Computed values

crystal & system & method & remark & result \\
\hline
the reaction O2* → 2 O* on Rh(111) precovered with 9.9 CO per nm² & 1.01 nm² cell & rev-vdW-DF2 & not checked against measurements & reaction energy at infinite separation of the adsorbed species -2.19 eV \\
amorphous AlN & reaction Al-N + H2S → Al-SH + H-N of one molecule with one Al-N bond, at one 1.87 Å bond picked as typical, with the attacked Al bonded to 4 N, and the leaving N to 3 Al at angles of 110° and 114° to the bond & rev-vdW-DF2 on r2SCAN+rVV10 geometries & the same calculation in r2SCAN+rVV10 missed its lab check on reaction energies; a learned potential made the glass; other bonds change too; the search is unsure in glasses with a metal; the molecule falls apart with no barrier; the attacked bond doesn't fully break & energy of the product minus that of the free molecule plus the empty glass 3.49 eV \\
CH$_3$CCH$_2$* → CH$_3$CCH* + H* on the Al-terminated NiAl(100) surface & - & optB88-vdW//rev-vdW-DF2 & not checked against measurements & reaction energy at infinite separation of the adsorbed species -0.43 eV \\
the reaction CC(O)CC(O)O* → OC(O)CCO* + C* on Ir(100) & - & rev-vdW-DF2 & not checked against measurements & reaction energy at infinite separation of the adsorbed species -0.26 eV \\
reaction NH$_3$(a) + F(a) → NH$_2$(a) + HF(a) on Ni/Si-terminated (010) NiSi (axis setting b < a < c) & - & r2SCAN+rVV10//rev-vdW-DF2 & not checked against measurements & reaction energy at infinite separation of the adsorbed species 1.72 eV \\
reaction Ru(cymene)(chd)* → Ru(chd)* + cymene* on Ru(10-11) & chd: 1,3-cyclohexadiene, cymene: p-cymene & r2SCAN+rVV10//rev-vdW-DF2 & this method puts whole depositions too far uphill; an adsorbate's ring lies on the surface, and has nearly left its metal & reaction energy at infinite separation of the adsorbed species -3.68 eV \\
reaction HfCp2(NH)Cl2* → HfCp2Cl2* + NH* on Hf/N-terminated HfN(100) & - & optB88-vdW//rev-vdW-DF2 & this method puts whole depositions too far uphill & reaction energy at infinite separation of the adsorbed species 1.37 eV \\
Al(CH$_3$)$_2$Cl$_2$* → Al(CH$_3$)$_2$Cl* + Cl* on Al/Cu-terminated θ-CuAl$_2$(101) & - & rev-vdW-DF2 & this method puts whole depositions too far uphill & reaction energy at infinite separation of the adsorbed species -0.36 eV \\